DFT results

Compound  Space group  Method  Result
Ba6In7O16  #220  r2SCAN  bulk modulus 65 GPa
Ag8Cd15Al8IrO32  #82  r2SCAN  shear modulus 18 GPa; Young's modulus 51 GPa